First-principles data

crystal	space group	case	functional	remark	isotropic ²⁹Si hyperfine parameter A_iso [MHz]	axial spin-dipolar term b of the ²⁹Si A-tensor (A∥ = a_iso + 2b) [MHz]
3C-SiC	-	Ag dopant on a Si site, 3C polytype, charge +1, spin 1, about C3v symmetry, nucleus: Si with 4 C at 1.85 to 1.88 Å, 1.85 Å from the atom with the most spin, mean of 6 alike	DFT-HSE06	the isotropic part lacks core polarization	9.22	-0.35
beta-Si3N4	P63/m	Sc on Si's site, charge 0, spin 1/2, about Cs symmetry, nucleus: Si with 4 N at 1.71 to 1.74 Å, 1.74 Å from the atom with the most spin, the higher in isotropic coupling's size of 2 such	DFT-HSE06	the isotropic part lacks core polarization	25.7	-0.23
Si-I	-	pair made of C on a lattice site and Te on a lattice site, charge +1, spin 1/2, about C3v symmetry, nucleus: Si with 4 Si at 2.35 to 2.36 Å, 5.51 Å from the atom with the most spin, mean of 3 alike	DFT-HSE06	sensitive to the k-mesh; the isotropic part lacks core polarization	-11.2	-1.68